DFT results

With r²SCAN, we obtain for BaCr<sub>2</sub>GaO<sub>8</sub> in P-3 (non-spin-polarized) a DOS near E<sub>F</sub> (about ±0.4 eV) of 0.762 states/eV per atom and an energy referenced to the state obtained from a ferromagnetic (FM) initial guess of 85.71 meV per Cr atom.
With PBEsol+U, we obtain for LaNiO2 in P4/mmm (at 15 GPa) an average volume per atom of 11.7 A^3/atom.
With PBEsol, we obtain for In<sub>4</sub>NP<sub>2</sub>As in Pm a G<sub>VRH</sub> of 30.70 GPa, a Hill-averaged Young's modulus of 80.67 GPa, a ν<sub>H</sub> of 0.314, a Vickers hardness H<sub>V</sub> from an empirical formula of 4.635 GPa, a longitudinal acoustic velocity (polycrystalline average) of 4.547 km s⁻¹ and a speed of sound (shear waves, polycrystal) of 2.368 km s⁻¹.
With HSE06, we obtain for GdCr<sub>2</sub>Ge<sub>2</sub> in I4/mmm a bulk modulus B<sub>0</sub> of 88 GPa.
Calculations on PbHg<sub>3</sub>Te<sub>4</sub> in R3m with r²SCAN yield a calculated band-gap energy of 0.28 eV.
Calculations on Ni3Co2 in Cmmm (on the lattice of Rh3Co2) with HSE06 (remark: doubtful: the cell isn't fully relaxed) yield a DOS near E<sub>F</sub> (about ±0.2 eV) of 0.317 states/eV per atom, a spin polarisation in the vicinity of the Fermi level of -31.67 % and a max. atomic spin moment m<sub>s</sub> of 2.220 Bohr magnetons.
Calculations on Ni<sub>5</sub>B<sub>2</sub> in Cmmm (FM state) with PBEsol yield a calculated band-gap energy of 0.00 eV.
With HSE06, we obtain for EuMg<sub>2</sub>La in Fm-3m a net spin moment of 1.86 μB per atom.